First-principles data

At the CCSD(T)//PBE0-D3(BJ) level, the gas-phase reaction SbH2(OEt) → SbH + EtOH (remark: not checked against measurements; the products need a change of spin) shows an enthalpy of activation, ΔH‡, at T = 298 K for one step of 190.6 kJ/mol. At the PBEsol ΔSCF on r2SCAN+rVV10 geometries level, an N atom (in C6H18HfN3; bonded to 2 C and Hf, and to W of the surface; one of 2 alike) of the adsorbed product of the step Hf(NMe2)4 → Hf(NMe2)3* + NMe2* on bare W(110) (coverage 0.88 per nm²) (remark: not checked against measurements; the product may have lower forms) shows a N 1s core-level shift relative to N bonded to 2 C and Hf in gas-phase Hf(NMe2)4 (adsorbate-free surface's work function added) of 0.62 eV. At the transition-state theory on optB88-vdW//r2SCAN+rVV10 level, the reaction O-H* + Ru(cymene)(chd) → O-Ru(cymene)(chd·H)* (Ru(cymene)(chd) = (1,3-cyclohexadiene)(p-cymene)ruthenium) on a-Al2O3 (7.2 OH/nm²) (1.11 nm² cell, gas at 10 Pa) (remark: r2SCAN+rVV10 missed its lab check on sticking probabilities; a lower path may exist; crowded by its periodic images; one patch of a glass that a learned potential made; the saddle may be that of another motion; the slab has a lower form) shows a decadic logarithm of the reverse reaction rate constant, k in s⁻¹, at 250 °C of 10.4. According to PBEsol ΔSCF on r2SCAN+rVV10 geometries, a C atom (in a molecule with no bond to the surface; bonded to 2 H, N and C; one of 4 alike) of intact adsorbed Hf(NEtMe)4 on (101)-oriented α-cristobalite SiO2 with a single-silanol surface concentration of 4.9 × 10¹⁴ cm⁻² (coverage 0.61 per nm²) (remark: its lab check passed, but had no case like this; at best metastable, as a reacted form is lower) has a C 1s binding energy (referenced to the vacuum level of the adsorbate-free surface, calibrated to one measured line) of 290.90 eV.